Simulation summary

crystal  symmetry  case  functional  remark  formation energy [eV/atom]  measured
ordered Hf0.25Zr0.75Mn2  P3m1, #156  -  r²SCAN  doubtful: it includes the strain energy of another functional's geometry  0.0  -
ZrTiN2Cl2  P2/m, #10  2D sheet, 1-layer slab  r²SCAN  doubtful: it includes the strain energy of another functional's geometry  -1.9  -
Zn3P2  Ia-3, #206  -  rSCAN  doubtful: it includes the strain energy of another functional's geometry  -0.2  Zn3P2 (P42/nmc): formation enthalpy -159.1 kJ/mol (298 K)
WIrO4  P21/c  -  GGA-PBEsol  -  -1.4  -
Si3Ge2Sn  Imm2, #44  -  r²SCAN  doubtful: it includes the strain energy of another functional's geometry  0.1  -
SbP2  P2_1/m, #11  2D sheet, 1-layer slab  PBE+D3(BJ)  -  0.4  -
NbSe2  P6_3/mmc, #194  2D sheet, 1-layer slab  r²SCAN  doubtful: it includes the strain energy of another functional's geometry  -1.0  -
BaPbMoWO8  I-4  -  r²SCAN  -  -2.4  -
Ti2CN  P-3m1, #164  -  MACE-MPA-0 (machine-learned potential)  -  -1.3  -
ScBi2AlO6  R3, #146  -  r²SCAN  -  -2.4  -
LaAgF4  R-3m, #166  -  SevenNet-l3i5 (machine-learned potential)  -  -3.1  -
IrO2  Pa-3  -  r²SCAN  -  -0.9  IrO2 (P42/mnm): formation enthalpy -242.7 kJ/mol (298.15 K)
InB5N6  P31m  -  GGA-PBEsol  -  -0.9  -
K3BiO3  P2_13, #198  -  MACE-MPA-0 (machine-learned potential)  -  -1.5  -
ordered Sr0.5Ca0.5Cd  Fm-3m, #225  -  r²SCAN  -  -0.4  -
SnGe  I-4m2  -  optB86b-vdW  doubtful: it includes the strain energy of another functional's geometry  0.1  -
ScAl2InN4  Pmmm, #47  -  r²SCAN  -  -1.0  -
MgZnSe2  R3m  -  r²SCAN+D3(BJ)  -  -1.1  -
InGa2Sb3Te9  -  2D sheet  GGA-PBEsol  -  -0.1  -
HgGeSe2  Pmn2_1, #31  -  GGA-PBEsol  -  -0.2  -
GeCrTe3  R-3, #148  2D sheet, 1-layer slab  DFT-LDA  doubtful: it includes the strain energy of another functional's geometry  0.0  -
PtPdGe2  Pmc2_1, #26  -  PET-OMat-S (machine-learned potential)  -  -0.5  -
Sr2TiNbO6  P4/mmm, #123  -  r²SCAN  -  -3.3  -
MgGeSi2N4  I-4, #82  -  GGA-PBEsol  doubtful: it includes the strain energy of another functional's geometry  -0.7  -
reidite (ZrSiO4)  I41/a  -  GGA-PBE  doubtful: it includes the strain energy of another functional's geometry  -3.0  ZrSiO4 (phase not stated): formation enthalpy -2033.4 kJ/mol (298 K)
Au2CuSn3  Cmc21  -  DFT-LDA  -  -0.2  -
LiMgCo12P8  P-6m2, #187  -  GGA-PBEsol  doubtful: it includes the strain energy of another functional's geometry  -0.6  -
Li3Ga2AlSO5  P1, #1  -  GGA-PBEsol  -  -2.0  -
Sn2GeTe3Se3  -  2D sheet  r²SCAN  doubtful: it includes the strain energy of another functional's geometry  -0.1  -
LaYP2O8  I-4m2, #119  -  SevenNet-0 (machine-learned potential)  -  -3.1  -
ordered Ta0.5Nb1.5Mo  P-3m1, #164  -  GGA-PBE  doubtful: it includes the strain energy of another functional's geometry  -0.1  -
LaIrNiAs2  P4/nmm, #129  -  GGA-PBE  -  -0.8  -